Simulation summary

| Compound | Symmetry | Case | Functional | Result |
|---|---|---|---|---|
| silver indium sulfide (AgInS2) | R-3m | - | r²SCAN | thermal pressure coefficient along the a axis at 300 K 4.4 MPa/K; thermal pressure coefficient along the b axis at 300 K 4.4 MPa/K; c-axis thermal pressure coefficient at 300 K 5.1 MPa/K |
| potassium iodate (KIO3) | R3c | - | r²SCAN | average self-force constant of K 28 N/m; average self-force constant of I 643 N/m; average self-force constant of O 198 N/m |
| Ba1 C1 F2 O3 Zn1 | P63/m | - | r²SCAN | rms thermal displacement of Ba atoms parallel to c at 298 K 0.091 Å; 298 K rms displacement ⟨u_⊥c²⟩^(1/2) of barium atoms 0.097 Å; rms thermal displacement of Zn atoms parallel to c at 298 K 0.095 Å; 298 K rms displacement ⟨u_⊥c²⟩^(1/2) of zinc atoms 0.088 Å; rms thermal displacement of C atoms parallel to c at 298 K 0.096 Å; 298 K rms displacement ⟨u_⊥c²⟩^(1/2) of carbon atoms 0.078 Å |
| palladium disulfide (PdS2) | C2/m | holes | HSE06+SOC | 300 K Seebeck coefficient when doped to 1e+18 carriers per cubic centimeter 499 μV/K; 300 K Seebeck coefficient when doped to 1e+19 carriers per cubic centimeter 304 μV/K; 300 K Seebeck coefficient when doped to 1e+20 carriers per cubic centimeter 130 μV/K; 300 K Seebeck coefficient when doped to 1e+21 carriers per cubic centimeter 36 μV/K |